r2SCAN with HSE06 band edges predicts that Ba vacancy in cubic BaSnO3 [Pm-3m] has an emission FWHM at 300 K for electron capture in charge state -1 of 0.57 eV.